Compound & Space group & Case & Theory & Near-Fermi-level density of states (DOS, window half-width ≈ 0.4 eV) [states/eV per atom] \\
\hline
ScSi & Pnma & Al$_{\mathrm{Si}}$ center, 1 in every 16 substituted & HSE06 hybrid DFT & 0.376 \\